{"formula": "4H-SiC", "case": "Be dopant on a Si site paired with a P dopant on a C site, 4H polytype, charge 0, spin 1/2, on the hexagonal site of Si and the quasi-cubic site of C, about C1 symmetry, nucleus: C with 4 Si at 1.88 to 1.90 Å, 3.27 Å from the atom with the most spin", "xc": "PBEsol on HSE06 geometries", "¹³C Fermi contact term a [MHz]": 3.86, "anisotropic ¹³C HFC A_aniso (A∥ = A_iso + 2A_aniso) [MHz]": 3.62, "spin density integrated over the atom's Voronoi cell [electrons]": 0.033}